{"formula": "free pair of neutral sodium and silicon atoms", "case": "state: lowest found, energy reference: free atoms", "xc": "scalar-relativistic ωB97M-V", "remark": "not checked against measurements", "interatomic potential at 2.4 Å [eV]": -1.100}
{"formula": "CaF2", "sg": "Fm-3m", "case": "Ti on Ca's site, with the pure elements as reservoirs", "xc": "rev-vdW-DF2 with HSE06 band edges", "remark": "not checked against measurements", "ΔHf (EF = E_VBM + Eg/2) [eV]": 2.42, "stable charge state q at midgap EF [e]": 1}
{"formula": "gas-phase dissociative ionization e⁻ + InH2Et → InHEt⁺ + H + 2 e⁻", "xc": "PBE0-D3(BJ)//ωB97X-D3(BJ)", "remark": "not checked against measurements", "0 K thermochemical limit for the reaction [eV]": 9.00}
{"formula": "an adatom of Y on free-standing monolayer h-BN", "xc": "HSE06", "remark": "such values missed their lab check", "(2+/+) CTL above the VBM [eV]": -0.56, "ε(+2/+1) vs. vacuum [eV]": -7.13, "(+/0) CTL above the VBM [eV]": 2.68, "ε(+1/0) vs. vacuum [eV]": -3.88}
{"formula": "W(110) (clean surface)", "case": "reaction [C2H6N]* + HfCl4 → Cl* + [C2H6N]HfCl3 at a full inhibitor layer of tris(dimethylamino)(methyl)silane (bound by SiMe(NMe2)3 → SiC5H15N2* + C2H6N*; 1.3 per nm²), in-plane cell area 1.48 nm²", "xc": "optB88-vdW//r2SCAN+rVV10", "remark": "not checked against measurements; an unconfirmed saddle", "ΔE‡ relative to the separated reactants [eV]": 1.03, "activation barrier relative to the adsorbed state [eV]": 1.60}
{"formula": "C at the asymmetric 52.2° grain boundary (3 -4 0)/(2 -11 10) (Σ75) in fcc Ir", "case": "most stable arrangement found, 5.41 solute atoms per nm²", "xc": "r2SCAN", "remark": "not checked against measurements; the solute changed the boundary's structure", "Ē_seg per solute atom from the most stable bulk Ir site, negative if bound [eV]": -1.81}
{"formula": "surface-bound NH on silicon-terminated NbSi₂(10-12)", "xc": "rev-vdW-DF2", "remark": "this method missed its lab check; the surface itself rearranges", "formation energy (reference species: NH₃(g), H₂(g)) [eV]": -1.03}
{"formula": "(101) face of α-cristobalite (SiO₂) bearing 4.9 silicon–hydrogen bonds per square nanometer", "case": "reaction Si-H* + MoOCl4 → Si-Cl* + MoHOCl3, in-plane cell area 1.63 nm²", "xc": "optB88-vdW//r2SCAN+rVV10", "remark": "r2SCAN+rVV10 missed its lab check on barriers", "activation barrier relative to the adsorbed state [eV]": 1.16, "ΔE‡ relative to the separated reactants [eV]": 0.54}
{"formula": "dissociation of adsorbed CH₃N(C)CH₂CH₂N(CH₃)CH₃ into adsorbed CH₃N(C)CH₂CH₂N(CH₂)CH₃ and H on the Al/Ni-terminated NiAl(110) surface", "xc": "rev-vdW-DF2", "C–H distance in the transition state, breaking bond [angstrom]": 1.52, "imaginary frequency of the transition state (magnitude, rigid slab) [cm^-1]": 1035, "net adsorbate charge at the transition state from Bader analysis [e]": -1.34, "ZPE correction to the forward barrier [eV]": -0.17}
{"formula": "F atom loss from gaseous SiOFBr to form SiOBr", "xc": "ωB97M-V//ωB97X-D3(BJ)", "remark": "not checked against measurements", "bond cleavage energy at 0 K [eV]": 6.05}
{"formula": "gas-phase dissociation SbMe2(SMe) → SbMe(SMe) + CH3", "xc": "ωB97M-V//ωB97X-D3(BJ)", "remark": "not checked against measurements", "bond cleavage energy at 0 K [eV]": 2.41}
{"formula": "underdense amorphous InGaZnO₄ of density 4.75 g/cm³", "case": "Zn atom (bonded to 4 O at 1.90 to 2.10 Å), quenched sample no. 6, free of defects", "xc": "LAK on r2SCAN geometries", "remark": "such values missed their lab check; a learned potential made the glass", "QCC C_Q for Zn-67 [MHz]": 28.1}
{"formula": "amorphous Ga₂O₃", "case": "Ga atom (bonded to 5 O; 3.49 Å from the defect) at interstitial H (charge -1; as H on metal; nearest metals Ga at 1.5 Å, Ga at 2.7 Å, Ga at 2.9 Å, Ga at 3.1 Å and Ga at 3.4 Å)", "xc": "r2SCAN", "remark": "such values missed their lab check; a learned potential made the glass; usually not the lowest form at this charge", "⁷¹Ga quadrupolar coupling constant C_Q [MHz]": 14.9, "electric field gradient asymmetry parameter": 0.26}
{"formula": "gaseous Cu(acac)(SMe2)", "case": "name: (acetylacetonato)(dimethyl sulfide)copper", "xc": "ωB97M-V//ωB97X-D3(BJ)", "Cu 3d contribution to the hole orbital after ionisation without geometry relaxation [%]": 55, "O 2p contribution to the hole orbital after ionisation without geometry relaxation [%]": 33, "C 2p contribution to the hole orbital after ionisation without geometry relaxation [%]": 6, "RMS radius of the vertically ionized orbital [angstrom]": 1.7}
{"formula": "SiMe3(NHSiMe3) adsorbed on bare monoclinic HfO2(-111)", "case": "coverage 0.76 per nm², intact", "xc": "r2SCAN+rVV10", "remark": "not checked against measurements; at best metastable, as a reacted form is lower in r2SCAN+rVV10", "electronic adsorption energy ΔE_ads, exothermic negative [eV]": -1.50}
{"formula": "surface decomposition of MoF₄* to MoF₃* + F* on the Si termination of Mo₃Si(110)", "xc": "RPBE//rev-vdW-DF2", "remark": "this method puts whole depositions too far uphill; a bond is so stretched that an adsorbate may be little more than its pieces", "energy of reaction with all species adsorbed separately [eV]": -0.55}
{"formula": "Si vacancy near the interface of SiO2 on 4H-SiC(11-20)", "case": "in 4H-SiC, d = 3.8 Å from interface 2, site CN = 4 (C)", "xc": "HSE06", "remark": "one site in one model; the defect moves or rebonds away from this site; this method missed its lab check", "Fermi contact term of the C-13 hyperfine interaction on the highest-spin-density atom, charge state 0 [MHz]": 62.8}
{"formula": "amorphous organosilicate dielectric (SiCOH) with a CH₂ bridge fraction of 0.25 (model composition Si₃₂C₁₆O₄₈H₃₂)", "case": "reaction Si-O + HCl → Si-Cl + H-O of one molecule with one Si-O bond, at one 1.63 Å bond picked for a low product, with the attacked Si bonded to 3 O and 1 C, and the leaving O to 2 Si at an angle of 148° to the bond, before the molecule comes", "xc": "r2SCAN+rVV10", "remark": "the glass is a bond-switching model", "net atomic charge on the attacked Si (Bader) [e]": 3.15, "net Bader charge on the departing O [e]": -1.65}
{"formula": "an isolated pair of neutral Rb atoms", "case": "lowest electronic state found, spin-unrestricted", "xc": "scalar-relativistic PBE0", "remark": "unlike r2SCAN's", "net number of unpaired electrons at 1.3 Å": 2}
{"formula": "m-phase ZrO₂ (space group P21/c) with 12.5% Ce on the cation sublattice in a clustered, adjacent-site configuration", "case": "Zr₂₈Ce₄O₆₄ supercell, zero stress", "xc": "HSE06", "remark": "not checked against measurements", "theoretical Eg (counting any defect levels) [eV]": 4.1}
{"formula": "a-In–Ga–Zn–O with cation ratio In:Ga:Zn = 2:2:1", "case": "O atom (bonded to 1 In and 2 Ga; 2.63 Å from the defect) at interstitial H (charge -1; as H on metal; nearest metals In at 1.8 Å, In at 1.9 Å, Ga at 2.7 Å, Ga at 3.2 Å and In at 3.4 Å)", "xc": "LAK on r2SCAN geometries", "remark": "such values missed their lab check; a learned potential made the glass; usually not the lowest form at this charge", "¹⁷O quadrupole coupling C_Q (eQV_zz/h) [MHz]": 4.61}
{"formula": "Cu(111) (clean surface)", "case": "tricarbonyl(trimethylenemethane)ruthenium adsorbed on a full inhibitor layer of methanethiol (bound by MeSH → CH3S* + ½ H2; 6.1 per nm²), A = 1.48 nm², P = 10 Pa", "xc": "transition-state theory on r2SCAN+rVV10", "remark": "not checked against measurements; with estimated vibrations", "log10 of the equilibrium fractional coverage of the molecular (non-dissociated) precursor state at 250 °C, ignoring its reactions": -9.7}
{"formula": "free pair of neutral yttrium and technetium atoms", "case": "state: lowest found, energy reference: free atoms", "xc": "scalar-relativistic r2SCAN", "remark": "not checked against measurements", "interatomic potential at 0.7 Å [eV]": 820.9, "interatomic potential at 0.8 Å [eV]": 503.2, "interatomic potential at 0.9 Å [eV]": 305.6}
{"formula": "H₂O on Br-precovered Mo(110) (6.2 Br/nm²)", "case": "slab cell with a surface area of 1.12 nm²", "xc": "r2SCAN+rVV10//rev-vdW-DF2", "remark": "the same calculation in rev-vdW-DF2 missed its lab check on clean surfaces", "adsorbate binding energy (negative = attractive) [eV]": -0.79, "change in E_ads with respect to the pristine surface (positive = less strongly bound) [eV]": 0.01}
{"formula": "B1 yttrium monoantimonide", "case": "at the r2SCAN equilibrium geometry", "xc": "r2SCAN", "remark": "without dispersion, so weakly bound layers or chains may lie too far apart", "ρ₀λ figure of merit in the constant-mean-free-path approximation [×10⁻¹⁶ Ω m²]": 77.7}
{"formula": "the reaction NH3* + Cl* → NH2* + HCl* on Al-terminated RuAl(100)", "xc": "harmonic transition-state theory on r2SCAN+rVV10//rev-vdW-DF2", "remark": "the same calculation in rev-vdW-DF2 missed its lab check on barriers", "log₁₀(k_−1/s⁻¹), reverse step, per site with θ = 1 for each reacting adsorbate, T = 300 °C": 10.8}
{"formula": "surface decomposition of CHNH₂* to CNH₂* + H* on the Si termination of TiSi₂(111) in the C54 phase", "xc": "harmonic transition-state theory on r2SCAN+rVV10//rev-vdW-DF2", "remark": "the same calculation in rev-vdW-DF2 missed its lab check on barriers", "200 °C forward rate constant, log10(k/s⁻¹)": 5.3, "300 °C forward rate constant, log10(k/s⁻¹)": 6.8, "400 °C forward rate constant, log10(k/s⁻¹)": 7.8, "log₁₀(k_−1/s⁻¹), reverse step, per site with θ = 1 for each reacting adsorbate, T = 300 °C": 8.9}
{"formula": "a regular Hf-O bond near the interface of amorphous HfO2 on amorphous InGa3Zn2O8", "case": "3.0 Å into the amorphous HfO2 from interface 1, total charge 0, reaction: Hf-O + H2O → Hf-OH + H-O", "xc": "HISS", "remark": "one path at one site in one model; an end point may not be fully relaxed; may include a change elsewhere in the stack; the path dips below its start; the reactants have a lower arrangement; not checked against measurements", "EIS relative to neutral site + H₂O(g) [eV]": 0.12}
{"formula": "trisilicon tetranitride", "case": "struck N lattice atom, β-Si₃N₄, 182-atom supercell, T = 0 K, single 20.6 eV recoil event, site not on a 3-fold axis, coordinated by 3 Si, initial velocity along [-0.17 0.03 0.14 1], 56° from the vector to a bonded atom, Si lying 1.0 Å along and 1.4 Å off the recoil line", "xc": "RPBE on r2SCAN geometries", "remark": "not checked against measurements", "stored energy E_stored of the displacement damage after structural relaxation [eV]": 9.27}
{"formula": "amorphous Ga-Zn oxide (Ga:Zn = 2:1)", "case": "O atom (bonded to 1 Ga and 3 Zn; 2.60 Å from the defect) at interstitial H (charge -1; as H on metal; nearest metals Zn at 1.7 Å, Zn at 1.8 Å, Zn at 1.9 Å, Ga at 3.1 Å and Ga at 3.5 Å)", "xc": "LAK on r2SCAN geometries", "remark": "such values missed their lab check; a learned potential made the glass; usually not the lowest form at this charge; includes a lasting rearrangement of the glass", "¹⁷O quadrupole coupling C_Q (eQV_zz/h) [MHz]": -3.36}
{"formula": "amorphous In-Ga mixed oxide with a molar In-to-Ga ratio of 1:1", "case": "O atom (bonded to 2 In and 1 Ga; 3.62 Å from the defect) at interstitial H (charge +1; as a hydroxyl; nearest metals Ga at 2.4 Å, In at 2.7 Å, Ga at 3.0 Å, Ga at 3.0 Å and In at 3.1 Å)", "xc": "HSE06 on r2SCAN geometries", "remark": "such values missed their lab check; a learned potential made the glass", "¹⁷O quadrupole coupling C_Q (eQV_zz/h) [MHz]": 5.58}
{"formula": "regular homopolar Si-Si bond near the Si₄O₅N₂/Si(001) interface", "case": "0.1 Å into the amorphous Si4O5N2 from interface 2, total charge 0, reaction: among the atoms of Si-Si + H2O, a step that breaks Si-Si and O-H and forms Si-H, Si-O and Si-H", "xc": "r2SCAN+rVV10 + transition-state theory with a kT/h prefactor", "remark": "one path at one site in one model; a more direct path may be much lower; not checked against measurements", "log₁₀ of the forward reaction rate (s⁻¹) including zero-point energy at 125 °C": -10.4, "log₁₀ of the forward reaction rate (s⁻¹) including zero-point energy at 400 °C": -0.6, "log10(k_rev/s⁻¹) with zero-point energy correction at 125 °C": 6.2, "log10(k_rev/s⁻¹) with zero-point energy correction at 400 °C": 9.1}